Compound	System	Functional	Remark	Result
O-covered Al(100) at a coverage of 18.9 O atoms/nm², starting from the clean surface	reaction O(g) → O(surface), lateral cell area of 1.27 nm²	rev-vdW-DF2//r2SCAN+rVV10	r2SCAN+rVV10 missed its lab check; a rebuilt layer, which a real surface needn't reach	integral reaction energy at this coverage, averaged from zero coverage -8.05 eV
(010) surface of NiSi (indexed in Pnma with b as the shortest axis), initially clean, following adsorption of 10.6 fluorine atoms per nm²	reaction HF(g) → F(surface) + 1/2 H2(g), lateral cell area of 1.13 nm²	rev-vdW-DF2//r2SCAN+rVV10	not checked against measurements; a rebuilt layer, which a real surface needn't reach; the starting surface has a lower form	integral reaction energy at this coverage, averaged from zero coverage -1.27 eV
O-covered Pt(111) at a coverage of 3.7 O atoms/nm², starting from the clean surface	reaction 1/2 O2(g) → O(surface), lateral cell area of 0.80 nm²	rev-vdW-DF2//r2SCAN+rVV10	r2SCAN+rVV10 missed its lab check; r2SCAN+rVV10's magnetism here may be an artefact	integral reaction energy at this coverage, averaged from zero coverage -1.28 eV; interval-averaged reaction energy (coverage from 1.2/nm² to the current coverage) -1.27 eV
hydroxylated α-Al₂O₃(0001) with 15.3 bridge-bonded OH per nm², after HF adsorption of 4.4 per nm²	reaction HF(g) → HF(surface, split or whole), lateral cell area of 1.37 nm²	rev-vdW-DF2//r2SCAN+rVV10	not checked against measurements; a rebuilt layer, which a real surface needn't reach	integral reaction energy at this coverage, averaged from zero coverage -1.26 eV; interval-averaged reaction energy (coverage from 2.9/nm² to the current coverage) -1.24 eV
initially bare Cu(111), after adsorbing 6.1 Cl per nm²	reaction HCl(g) → Cl(surface) + 1/2 H2(g), 0.66 nm² cell	rev-vdW-DF2//r2SCAN+rVV10	r2SCAN+rVV10 missed its lab check	integral reaction energy at this coverage, averaged from zero coverage -1.10 eV
4H-SiC(0001), with one OH on each top Si atom, after replacing 3.1 OH per nm² by Cl	reaction OH(surface) + HCl(g) → Cl(surface) + H2O(g), 0.98 nm² cell	(RPA+rSE)@PBEsol//r2SCAN+rVV10	r2SCAN+rVV10 missed its lab check on metals; on the hexagonally stacked one of this polytype's two terraces; the starting surface has a lower form	integral reaction energy at this coverage, averaged from zero coverage 0.42 eV
initially clean β-Si₃N₄(101̄0) with 3.0 N/nm² replaced by F (3 F per N)	reaction N(surface) + 3 HF(g) → 3 F(surface) + NH3(g), lateral cell area of 1.32 nm²	rev-vdW-DF2//r2SCAN+rVV10	not checked against measurements; a rebuilt layer, which a real surface needn't reach	integral reaction energy at this coverage, averaged from zero coverage -6.01 eV; interval-averaged reaction energy (coverage from 2.3/nm² to the current coverage) -3.14 eV
initially bare anatase TiO2(101), after replacing 5.2 O per nm² by S	reaction O(surface) + H2S(g) → S(surface) + H2O(g), lateral cell area of 1.16 nm²	rev-vdW-DF2//r2SCAN+rVV10	not checked against measurements	integral reaction energy at this coverage, averaged from zero coverage 0.23 eV; interval-averaged reaction energy (coverage from 3.4/nm² to the current coverage) 0.24 eV
clean NiAl(110) surface after uptake of 4.3 N atoms/nm²	reaction NH3(g) → N(surface) + 3/2 H2(g), lateral cell area of 0.92 nm²	rev-vdW-DF2//r2SCAN+rVV10	r2SCAN+rVV10 missed its lab check; a rebuilt layer, which a real surface needn't reach	integral reaction energy at this coverage, averaged from zero coverage 0.57 eV
(2×2)-O/Ru(0001) (1/4 ML O, hcp) with an additional 15.9 F nm⁻² adsorbed	reaction F(g) → F(surface), lateral cell area of 1.01 nm²	RPBE//r2SCAN+rVV10	r2SCAN+rVV10 missed its lab check; a rebuilt layer, which a real surface needn't reach	integral reaction energy at this coverage, averaged from zero coverage -3.06 eV
O-covered Rh(100) at a coverage of 20.9 O atoms/nm², starting from the clean surface	reaction O(g) → O(surface), lateral cell area of 1.15 nm²	RPBE//r2SCAN+rVV10	r2SCAN+rVV10 missed its lab check; a rebuilt layer, which a real surface needn't reach; its electronic state is in doubt; r2SCAN+rVV10's magnetism here may be an artefact; this coverage is unstable against its neighbours, or a lower structure was missed	integral reaction energy at this coverage, averaged from zero coverage -3.79 eV
initially clean amorphous HfO₂ after adsorption of 5.0 HCl/nm²	reaction HCl(g) → HCl(surface, split or whole), lateral cell area of 1.20 nm²	RPBE//r2SCAN+rVV10	not checked against measurements; a rebuilt layer, which a real surface needn't reach; one patch of a glass that a learned potential made	integral reaction energy at this coverage, averaged from zero coverage -0.94 eV; interval-averaged reaction energy (coverage from 2.5/nm² to the current coverage) -0.73 eV
initially bare Mo(110), after adsorbing 7.2 N per nm²	reaction NH3(g) → N(surface) + 3/2 H2(g), 0.84 nm² cell	RPBE//r2SCAN+rVV10	r2SCAN+rVV10 missed its lab check	integral reaction energy at this coverage, averaged from zero coverage -0.51 eV
O-covered W(110) at a coverage of 3.5 O atoms/nm², starting from the clean surface	reaction 1/2 O2(g) → O(surface), lateral cell area of 0.85 nm²	r2SCAN+rVV10	this method missed its lab check	integral reaction energy at this coverage, averaged from zero coverage -4.56 eV; interval-averaged reaction energy (coverage from 1.2/nm² to the current coverage) -4.59 eV
rearranged form of amorphous SiO2 with F, after adsorbing 5.5 HF per nm²	reaction HF(g) → HF(surface, split or whole), 1.45 nm² cell	r2SCAN+rVV10	not checked against measurements; a rebuilt layer, which a real surface needn't reach; one patch of a glass that a learned potential made	integral reaction energy at this coverage, averaged from zero coverage -0.77 eV; interval-averaged reaction energy (coverage from 4.1/nm² to the current coverage) -0.84 eV
hydroxyl-covered β-Ga₂O₃(010) (5.8 bridging and 5.8 terminal OH/nm²) after OH-to-F ligand exchange at 0.7 sites/nm²	reaction OH(surface) + HF(g) → F(surface) + H2O(g), lateral cell area of 1.37 nm²	rev-vdW-DF2//r2SCAN+rVV10	not checked against measurements	integral reaction energy at this coverage, averaged from zero coverage -0.38 eV
Cl-covered Ir(111) at a coverage of 15.7 Cl atoms/nm², starting from the clean surface	reaction Cl(g) → Cl(surface), lateral cell area of 0.76 nm²	rev-vdW-DF2//r2SCAN+rVV10	r2SCAN+rVV10 missed its lab check; a rebuilt layer, which a real surface needn't reach	integral reaction energy at this coverage, averaged from zero coverage -2.48 eV
clean RuAl(110) surface after uptake of 16.0 F atoms/nm²	reaction 1/2 F2(g) → F(surface), lateral cell area of 1.00 nm²	r2SCAN+rVV10	this method missed its lab check; a rebuilt layer, which a real surface needn't reach; r2SCAN+rVV10's magnetism here may be an artefact	integral reaction energy at this coverage, averaged from zero coverage -4.28 eV; interval-averaged reaction energy (coverage from 12.0/nm² to the current coverage) -4.16 eV
Si(100)-(2×1) passivated with one H per dimer atom (two per dimer) at an adsorbed HF coverage of 2.5 per nm²	reaction HF(g) → HF(surface, split or whole), lateral cell area of 1.18 nm²	rev-vdW-DF2//r2SCAN+rVV10	r2SCAN+rVV10 missed its lab check on metals; a rebuilt layer, which a real surface needn't reach	integral reaction energy at this coverage, averaged from zero coverage -1.23 eV; interval-averaged reaction energy (coverage from 1.7/nm² to the current coverage) -1.04 eV
restructured pre-fluorinated m-ZrO₂(1̄11) carrying F, after O-to-F exchange of 0.8 O nm⁻² at 2 F per O removed	reaction O(surface) + 2 HF(g) → 2 F(surface) + H2O(g), lateral cell area of 1.33 nm²	rev-vdW-DF2//r2SCAN+rVV10	not checked against measurements; a rebuilt layer, which a real surface needn't reach	integral reaction energy at this coverage, averaged from zero coverage -0.95 eV
HF-covered GaAs(110) (4.4 HF/nm², initially bare)	reaction HF(g) → HF(surface, split or whole), lateral cell area of 1.35 nm²	(RPA+rSE)@PBEsol//r2SCAN+rVV10	r2SCAN+rVV10 missed its lab check on metals	integral reaction energy at this coverage, averaged from zero coverage -1.23 eV
wurtzite ZnO(0001) slab prefluorinated with 5.6 bridge-site F/nm² and then modified by substituting 2 F for each of 0.9 O/nm²	reaction O(surface) + 2 HF(g) → 2 F(surface) + H2O(g), lateral cell area of 1.08 nm²	r2SCAN+rVV10	not checked against measurements; a rebuilt layer, which a real surface needn't reach; the polar slab has an unscreened field	integral reaction energy at this coverage, averaged from zero coverage -1.96 eV
AlN(10-10), with one NH2 on each top Al and one H on each top N, after replacing 6.5 NH2 per nm² by Cl	reaction NH2(surface) + 1/2 Cl2(g) → Cl(surface) + 1/2 N2(g) + H2(g), lateral cell area of 0.93 nm²	HSE06//r2SCAN+rVV10	not checked against measurements	integral reaction energy at this coverage, averaged from zero coverage -0.67 eV
a-InGaZnO₄ with surface OH (rearranged structure) after OH → Br exchange at 1.7 sites/nm²	reaction OH(surface) + 1/2 Br2(g) → Br(surface) + 1/2 O2(g) + 1/2 H2(g), lateral cell area of 1.16 nm²	rev-vdW-DF2//r2SCAN+rVV10	not checked against measurements; one patch of a glass that a learned potential made	integral reaction energy at this coverage, averaged from zero coverage 1.05 eV
hydroxylated bixbyite In2O3(111), with 3.4 bridging OH per nm², after replacing 2.3 OH per nm² by Cl	reaction OH(surface) + 1/2 Cl2(g) → Cl(surface) + 1/2 O2(g) + 1/2 H2(g), 1.78 nm² cell	rev-vdW-DF2//r2SCAN+rVV10	not checked against measurements	integral reaction energy at this coverage, averaged from zero coverage 0.74 eV
initially bare InP(110), after adsorbing 5.4 Cl per nm²	reaction 1/2 Cl2(g) → Cl(surface), 1.47 nm² cell	r2SCAN+rVV10	this method missed its lab check on metals; a rebuilt layer, which a real surface needn't reach	integral reaction energy at this coverage, averaged from zero coverage -1.98 eV; interval-averaged reaction energy (coverage from 4.1/nm² to the current coverage) -1.83 eV
Cl-covered Ni(111) at a coverage of 19.2 Cl atoms/nm², starting from the clean surface	reaction 1/2 Cl2(g) → Cl(surface), lateral cell area of 0.62 nm²	rev-vdW-DF2//r2SCAN+rVV10	r2SCAN+rVV10 missed its lab check; a lower structure may exist; a rebuilt layer, which a real surface needn't reach; its electronic state is in doubt	integral reaction energy at this coverage, averaged from zero coverage -1.14 eV; interval-averaged reaction energy (coverage from 14.4/nm² to the current coverage) -0.55 eV
initially bare (100) surface of TiN after N→O exchange of 1.4 per nm²	reaction N(surface) + 1/2 O2(g) → O(surface) + 1/2 N2(g), lateral cell area of 0.71 nm²	rev-vdW-DF2//r2SCAN+rVV10	not checked against measurements	integral reaction energy at this coverage, averaged from zero coverage -2.15 eV
initially bare CoSi2(111), ending in a Si-Co-Si trilayer, after adsorbing 24.6 H per nm²	reaction 1/2 H2(g) → H(surface), 1.10 nm² cell	r2SCAN+rVV10	not checked against measurements; a rebuilt layer, which a real surface needn't reach	integral reaction energy at this coverage, averaged from zero coverage -0.13 eV; interval-averaged reaction energy (coverage from 16.4/nm² to the current coverage) 0.30 eV
initially bare Pd(110), after adsorbing 9.3 Cl per nm²	reaction 1/2 Cl2(g) → Cl(surface), 0.86 nm² cell	rev-vdW-DF2//r2SCAN+rVV10	r2SCAN+rVV10 missed its lab check; a rebuilt layer, which a real surface needn't reach; its electronic state is in doubt; r2SCAN+rVV10's magnetism here may be an artefact	integral reaction energy at this coverage, averaged from zero coverage -1.53 eV; interval-averaged reaction energy (coverage from 7.0/nm² to the current coverage) -0.83 eV
Si₀.₅Ge₀.₅(100)(2×1) with one H on each dimer atom and 3.3 HCl per nm² adsorbed onto it	reaction HCl(g) → HCl(surface, split or whole), lateral cell area of 1.23 nm²	(RPA+rSE)@PBEsol//r2SCAN+rVV10	r2SCAN+rVV10 missed its lab check on metals; a rebuilt layer, which a real surface needn't reach; one random arrangement of the alloy	integral reaction energy at this coverage, averaged from zero coverage -0.88 eV